First-principles data

[r2SCAN meta-GGA] Ga₄N₃P (space group P4̄3m): lowest optical phonon at the zone centre (negative if imaginary) = 166.1 cm⁻¹